Calculated properties

| crystal | theory | TS Ir···C distance (bond cleavage) [Å] | imaginary frequency of the transition state (magnitude, rigid slab) [cm-1] | net Bader charge of the adsorbate at the transition state [e] | ZPE(TS) − ZPE(reactant state) [eV] |
|---|---|---|---|---|---|
| reaction Ir(C2H4)(Cp)* → Ir(C2H4)* + (Cp)* on Ir(100) | rev-vdW-DF2 | 3.20 | 14 | -0.12 | -0.01 |